compound	space group	system	theory	remark	result
La4Zr4Bi3Pb	I4mm	-	PET-MAD-S 1.6 (machine-learned potential)	-	atomic volume 29.4 Å³ per atom
stannite Cu2CdSiTe4	I-42m	-2% uniaxial strain along [100]	r²SCAN	-	energy relative to the unstrained structure 1.443 meV per atom; uniaxial tensile stress (negative in compression) -0.811 GPa
Ca2NBr	R3m	-	GGA-PBEsol	-	arithmetic mean of the Voigt and Reuss shear moduli 33.75 GPa; polycrystalline Young's modulus (Hill) 84.99 GPa; C11 122.5 GPa; C12 38.83 GPa; C13 22.48 GPa
NaCuMgSnSe4	I-4	-	PET-MAD-S 1.6 (machine-learned potential)	-	atomic volume 26.7 Å³ per atom
BaCuAgGeS3Se	P1	-	GGA-PBEsol	-	min. optical phonon freq. at Γ (imag. as negative) 34.77 cm^-1
BePb4SSe4	R3m	-	r²SCAN	without LO-TO splitting	highest Γ-point phonon frequency 385 cm^-1
Ta2WVC2	Pm	-	v2-sregTM	-	density of states within about 0.2 eV of the Fermi energy 0.415 states/eV per atom
ordered Ta0.25Nb0.75S2	C2/m	-	r2SCAN+D3(BJ)	-	enthalpy of formation -1.26 eV/atom
Ga3Al3B2As8	R3m	-	GFN1-xTB (tight binding)	-	atomic volume 20.3 Å³ per atom
SnS2	R-3m	-	rev-vdW-DF2	-	atomic volume 23.2 Å³ per atom
MoPt	Amm2	-	HSE	-	atomic volume 15.0 Å³ per atom
CO2	P42/mnm	at 2 GPa	PBEsol+D3(BJ)	-	computed VBM–CBM gap 6.50 eV
Ti2InC MAX phase	-	+2.4% biaxial strain in the (10-10) plane	r2SCAN+rVV10	-	density of states within about 0.2 eV of the Fermi energy 0.304 states/eV per atom
ordered Mg0.5Zn0.5S	Pmc2_1	-	HSE	-	enthalpy of formation -1.24 eV/atom
BaSnS3	C2/m	-	r²SCAN	-	enthalpy of formation -1.31 eV/atom
ordered Ga0.5Al0.5N	P4/nmm	-	r²SCAN	without LO-TO splitting	highest Γ-point phonon frequency 752 cm^-1